Computed values

crystal  space group  system  functional  calculated band gap [eV]  expt.
PbO2  Pnnm  3 GPa  HSE06  0.42  PbO2 (β, P42/mnm) at ambient pressure: optical gap = 1.7 eV
Au3Ag2Sn  R32  -  HSEsol+SOC  0.00  -
Sr2Ca4TeSeS4  C2  -  HSE06  2.87  -
Tl2Ga2Se3Te  R3m  ε_biax = +2.4% in the (0001) plane, all other strains zero  PBE0+SOC  0.72  -